Task: estimate the r2SCAN result for the (10$\bar{1}$0) MgZn$_{5}$Se$_{4}$Te$_{2}$ surface [P31m, No. 157] (film 6.2 angstroms in thickness).
Answer: IP 6.18 eV

Q: What does mBJ give for Hg$_{2}$SeS [P2$_{1}$/m, No. 11] (remark: doubtful)?
A: The harmonic mean of the directional hole effective masses is 0.876 mₑ.

Task: estimate the optB88-vdW result for the (010) In$_{5}$N$_{2}$P$_{3}$ surface [Cm, No. 8] (film 7.8 angstroms in thickness) (remark: doubtful: it includes the strain energy of another functional's geometry).
Answer: E$_{surf}$ 0.82 J/m2

Q: What does PBEsol give for SrYMg$_{4}$Pt$_{2}$ [Pm, No. 6]?
A: The volume per atom is 22.5 Å³ per atom.

Q: What does rVV10 give for AgGaTe2 [I-42d]?
A: The calculated energy separation between the highest filled and lowest empty states is 0.168 eV.

Q: What does HSEsol give for the (101) Sc$_{2}$ZrCo$_{3}$ surface [P4/mmm, No. 123] (film 11.8 angstroms in thickness)?
A: The E$_{vac}$ − E$_{F}$ is 3.54 eV.

Task: estimate the r2SCAN result for a Be$_\text{Sn}$ center in manganese distannide [I4/mcm, No. 140] (1 of 16 replaced).
Answer: electronic density of states near the Fermi level (within about 0.4 eV) 0.533 states/eV per atom, spin polarization near E$_{F}$ -28.25 %, total magnetization of the cell 27.57 μB and highest spin moment of any atom 3.736 μB

Q: What does PBEsol give for a Fe$_\text{V}$ center (site 2 of 2) in NbV$_{4}$B$_{6}$ [Cmmm, No. 65] (1 of 16 replaced)?
A: The electronic density of states near the Fermi level (within about 0.4 eV) is 0.393 states/eV per atom, the spin polarization near E$_{F}$ is 0.50 %, the total magnetization of the cell is 1.867 μB and the highest spin moment of any atom is 1.443 μB.

Task: estimate the r2SCAN result for a Mn$_\text{Si}$ center (site 2 of 2) in 4H-silicon carbide (1 of 16 replaced).
Answer: a 3.084 angstrom, lattice constant c 10.12 angstrom, doped-site bond distance d$_{avg}$, averaged over the 4 nearest neighbours 1.965 angstrom and relative change in volume per atom 0.911 %

Task: estimate the r²SCAN+rVV10 result for a nanosheet of YGaI$_{4}$ [C2/m, No. 12] (1L).
Answer: cleaving energy 0.17 J/m2

Q: What does r2SCAN give for Fe6In2B [P-62m]?
A: The calculated band gap E$_{g}$ is 0.00 eV.

Q: What does PBEsol give for a neutral N vacancy in LaHfNO2 [I212121] (30-atom cell, from the pure elements)?
A: The ΔE$_{f}$ is 4.29 eV.

Task: estimate the PBEsol result for a (10$\bar{1}$0) surface slab of SrPtZn (~12 Å thick, indexed on the ordered crystal's axes, outermost Sr replaced by La) (remark: doubtful).
Answer: electronic density of states near the Fermi level (within about 0.2 eV) 0.447 states/eV per atom

Task: estimate the MACE-MPA-0 (machine-learned potential) result for Mn8Co [I4/mmm] (remark: not the ground state).
Answer: arithmetic mean of the Voigt and Reuss shear moduli 65.57 GPa, modulus of elasticity (Hill average) 167.8 GPa, C$_{11}$ 241.9 GPa, C$_{12}$ 16.71 GPa, C$_{13}$ 110.7 GPa and C$_{33}$ 189.3 GPa

Q: What does PBEsol give for the (110) L21 TaNi$_{2}$Ga surface (film 10.4 angstroms in thickness)?
A: The electronic density of states near the Fermi level (within about 0.2 eV) is 0.688 states/eV per atom.

Task: estimate the r2SCAN result for V$_{4}$O$_{2}$HF$_{7}$ [P1, No. 1].
Answer: arithmetic mean of the Voigt and Reuss shear moduli 43.72 GPa, modulus of elasticity (Hill average) 111.6 GPa, highest spin moment of any atom 1.640 μB, ν$_{H}$ 0.276, longitudinal sound velocity v$_{l}$ (polycrystalline) 6.089 km/s and speed of sound (shear waves, polycrystal) 3.385 km/s